Within DD-PBE0 on HSE06 geometries, a pair made of an interstitial fluorine atom and oxygen-site fluorine in quartz (silica) in P3₂21 (charge -1, spin 1/2, about C1 symmetry, nucleus: F with 1 Si at 1.74 Å, part of the defect, 2.19 Å from the atom with the most spin) (remark: this charge is never the stable one) is found to have an isotropic ¹⁹F hyperfine coupling a of 562 MHz, an axial ¹⁹F hyperfine coupling b (A∥ = a + 2b) of 164 MHz and a net spin on the atom (in its Voronoi cell) of 0.099 electrons.